Calculated properties

With HSE06 ΔSCF on r2SCAN+rVV10 geometries, we obtain for an N atom (bonded to 3 C and Al) of intact adsorbed AlH3(NEtMe2) on low-cristobalite SiO2 (101) facet terminated by single silanols at 4.9/nm² (at a coverage of 0.61/nm²) (remark: not checked against measurements) a core-level N 1s binding-energy shift (relative to N bonded to 3 C and Al in gaseous AlH3(NEtMe2)) of -0.51 eV.